Calculations on rhombohedral Sn₂NaAgCl₆ (R3, rhombohedral) with hybrid DFT (HSE06) yield a cell length a of 7.388 Å, a c-axis length of 19.64 Å, a crystal density of 3.117 g/cm^3 and an average nearest-neighbor distance ⟨dNN⟩ of 2.612 Å. With DFT-PBEsol, we obtain for monoclinic Al₂Cd₄AsPN₈ (Pm, monoclinic) (remark: doubtful) an average ε∞ of 6.170 and an orientationally averaged refractive index in the long-wavelength limit of 2.484. With DFT (r2SCAN), we obtain for indium orthovanadate-V (-1.5% equibiaxial strain in (100)) a strain energy Es of 4.058 meV atom⁻¹ and an avg. in-plane stress (+ = tension) of -3.994 GPa. Calculations on KAgTe (P4/nmm) with PET-OMAD-S (machine-learned potential) yield a G_VRH of 13.41 GPa, an E_VRH of 34.09 GPa, a c11 of 50.62 GPa, a c12 of 8.86 GPa, a c13 of 16.85 GPa and a c33 of 37.20 GPa.